compound & symmetry & case & functional & remark & result \\
\hline
SiGe & P3m1 & neutral Si vacancy (site 1 of 3), under +1.5% of biaxial strain in the (0001) plane ({111} on the underlying cubic axes), 24-atom cell, Ge-rich & DFT-LDA & doubtful: it includes the strain energy of another functional's geometry & E_form 2.5 eV \\
CrSBr & Pmmn & two-dimensional crystal, number of layers: 1 & DFT (r2SCAN) & - & maximum local spin moment 2.819 Bohr magnetons \\